First-principles data

With DFT-HSE06, we obtain for Ca₆Sn₂O (space group Fm3̄m) a calculated smallest valence-to-conduction band separation at the same k-point of 0.79 eV, a calculated energy gap including spin-orbit interaction of 0.64 eV and a calculated Eg^dir (with SOC) of 0.68 eV.
Calculations on NaTlCaBr₆ (space group P3̄1c) with r2SCAN+rVV10 yield a mean Bader atomic volume of sodium of 9.9 Å³, a mean Bader atomic volume of thallium of 19.4 Å³, a mean Bader atomic volume of calcium of 13.6 Å³ and a mean Bader atomic volume of bromine of 39.7 Å³.
With DFT-r2SCAN, we obtain for Sc₂MnGe₂ (space group C2/m) a bulk elastic modulus of 94 GPa.
With DFT-r2SCAN, we obtain for Ti₂CrIr (space group P4/mmm) (remark: metallic, and in good metals electrons carry most of the heat) a bulk/shear modulus ratio of 1.79, a longitudinal wave velocity of 5.77 km s⁻¹, a sound velocity vT (shear mode) of 3.27 km s⁻¹, an average acoustic velocity of 3.63 km s⁻¹, a Debye temperature θD of 444 K and a κ_min of 1.2 W/m·K.
With r2SCAN+rVV10, we obtain for SrZn (space group P6₃/mmc) a small-sphere absorption in water over the 400–700 nm range of 53 μm²/μm³ and a small-sphere absorption in water over the 700–1350 nm range of 6.2 μm²/μm³.
Calculations on C₁₃H₁₄Cl₂N₂Zn (space group P2₁/m) with r2SCAN+rVV10 shifted to the HSE06 gap yield a direct optical absorption onset E_onset at 1 μm⁻¹ of 4.98 eV, a calculated absorption threshold measured from the band-gap energy of 0.17 eV, a direct optical absorption onset E_onset at 10 μm⁻¹ of 5.25 eV, an α_dir(589 nm) of 0.00 per μm and an ideal solar conversion efficiency of a 0.5 micron thick PV cell without phonon-assisted absorption of 0.0 %.
With r2SCAN+rVV10, we obtain for C₁₁H₁₅NO (space group P1̄) a ΔEf of -0.18 eV atom⁻¹.
With DFT-r2SCAN, we obtain for LiSr₂AtO₆ (space group C2/m) a hole effective mass along [010] of 1.4 m_0, a hole effective mass along c of 2.5 m_0 and an effective mass of holes normal to the (100) plane of 5.6 m_0.
With DFT-r2SCAN, we obtain for Y₂NbC₂ (space group C2/c) a density of electronic states at εF of 0.41 per eV per atom.
Calculations on RaFe₂I₈ (space group P1̄) with r2SCAN+U+rVV10 yield a largest sphere-integrated spin magnetic moment of 3.83 μ_B.
Calculations on La₃Ru (space group Pnma) with DFT-r2SCAN yield a bare plasma frequency ωpl of 1.74 eV, a root-mean-square Fermi velocity of 1.88 ×10⁵ m/s, a bulk resistivity × electron mean free path of 33.5 ×10⁻¹⁶ Ω m², a minimum plasma energy ħω_p of 1.63 eV, a maximum plasma frequency of 1.84 eV and a ρ × λ (best axis) of 29.0 ×10⁻¹⁶ Ω m².
Calculations on DyPdGa2 (space group Cmcm) with DFT-r2SCAN yield a dNN(Ga–Ga) of 2.57 Å, a distance between the nearest palladium and gallium atoms of 2.65 Å and a distance between the nearest dysprosium and palladium atoms of 2.92 Å.
With DFT-r2SCAN, we obtain for AgScGeS₃ (space group Cmcm) a 3p orbital population per S atom (occupied states) of 4.7 and a DOS-weighted average of E − E_VBM over occupied S 3p states of -2.69 eV.
With DFT-r2SCAN, we obtain for ZrTiC (space group Pmmn) a distance between the nearest titanium and carbon atoms of 2.14 Å and a distance between the nearest zirconium and carbon atoms of 2.25 Å.
Calculations on Ba₄Cu₃TiO₉ (space group Pm3̄n) with DFT-HSE06 yield a size of the largest magnetic moment inside any copper atomic sphere of 0.66 μ_B.
With DFT-r2SCAN, we obtain for TiVW (space group P4/nmm) a calculated energy gap including spin-orbit interaction of 0.00 eV.
Calculations on Cs₂CaRuH₆ (space group P3̄m1) with DFT-r2SCAN yield a conduction-band effective mass of 0.62 m_0.
With DFT-r2SCAN, we obtain for Sc8NSe4S3 (space group R-3m) a small-sphere absorption in water over the 400–700 nm range of 28 μm²/μm³ and a small-sphere absorption in water over the 700–1350 nm range of 9.0 μm²/μm³.
With DFT-r2SCAN, we obtain for Ta₂Nb₄Ga₃C₃ (space group C2/c) a ΔEf of -0.60 eV atom⁻¹.
Calculations on CaCuGe₂O₆ (space group C2/c) with DFT-r2SCAN yield a conduction-band effective mass of 6.30 m_0.
With DFT-r2SCAN, we obtain for SrPtCu (space group Imma) a L* of 79, an a* (CIELAB colour) of 2, a CIELAB b* of 4 and a CIELAB chroma of 4.
Calculations on Sr₃Ag₂Fe₂O₅S₂ (space group I4/mmm) with DFT-r2SCAN yield a Vzz at the Ag nucleus of -2.08 ×10²¹ V/m², an Ag quadrupolar asymmetry parameter ηQ of 0.00, a Vzz at the Fe nucleus of 4.91 ×10²¹ V/m², a Fe quadrupolar asymmetry parameter ηQ of 0.00, a Vzz at the S nucleus of 6.75 ×10²¹ V/m² and a S quadrupolar asymmetry parameter ηQ of 0.00.
With DFT-r2SCAN, we obtain for Mo₄Cr₃ (space group I4/mmm) a ΔEf of 0.14 eV atom⁻¹.
With DFT-r2SCAN, we obtain for Mg₄NiIn (space group C2/c) a density of electronic states at εF of 0.39 per eV per atom.
Calculations on Sc₃HfRh₂ (space group Pmc2₁) with DFT-r2SCAN yield a small-sphere absorption in water over the 400–700 nm range of 14 μm²/μm³ and a small-sphere absorption in water over the 700–1350 nm range of 6.0 μm²/μm³.
Calculations on TlIrH2Cl8 (space group P-1) with r2SCAN+rVV10 yield a mean atoms-in-molecules (AIM) charge on Tl of 1.30 e, a mean atoms-in-molecules (AIM) charge on Ir of 1.10 e, a mean atoms-in-molecules (AIM) charge on H of 0.42 e and a mean atoms-in-molecules (AIM) charge on Cl of -0.40 e.
With DFT-r2SCAN, we obtain for FeNi₅Zn₂ (space group I4/mmm) a ρ × λ (worst axis) of 33.2 ×10⁻¹⁶ Ω m².
With r2SCAN+rVV10, we obtain for TlCaBrCl₂ (space group Cmcm) a conduction-band effective mass of 0.53 m_0.
With DFT-r2SCAN, we obtain for Ti5WZn2 (space group I4/mmm) a W magnetic moment of -0.22 μ_B.
With DFT-r2SCAN, we obtain for IrCu4Zn4 (space group I4/mmm) a mean atoms-in-molecules (AIM) charge on Ir of -0.96 e, a mean atoms-in-molecules (AIM) charge on Cu of -0.07 e and a mean atoms-in-molecules (AIM) charge on Zn of 0.31 e.
With DFT-r2SCAN, we obtain for Sc₂Cu₃Zn (space group P6₃/mmc) a bare plasma frequency ωpl of 4.13 eV, a root-mean-square Fermi velocity of 4.04 ×10⁵ m/s, a bulk resistivity × electron mean free path of 12.2 ×10⁻¹⁶ Ω m², a minimum plasma energy ħω_p of 4.10 eV, a maximum plasma frequency of 4.15 eV and a ρ × λ (best axis) of 12.2 ×10⁻¹⁶ Ω m².
Calculations on MnAu₂Zn₅ (space group I4/mmm) with DFT-r2SCAN yield a ΔEf of -0.14 eV atom⁻¹.